Within LDA, Ag3AlGa2S6 (P31c) (remark: doubtful: it includes the strain energy of another functional's geometry) is found to have a ΔE relative to the P31m ordered structure (67% unlike pairs) of -0.250 meV per atom.